Q: What does r²SCAN give for Cu diffusion along the coincidence interface of Ru(0001) with bcc Ta(110) (6:5 interface supercell, azimuthal rotation 19.5°, misfit strain of 0.2% and -1.8% taken up by Ta) (remark: this method missed its lab check; an idealized interface; metastable, as the host can rebuild around the defect)?
A: The E_m of the substitutional Cu–Ru vacancy pair along [2-1-10] is 1.77 eV, the E_m of the substitutional Cu–Ru vacancy pair along [01-10] is 1.77 eV and the migration energy of the Cu interstitial or interstitialcy along [2-1-10] is 1.14 eV.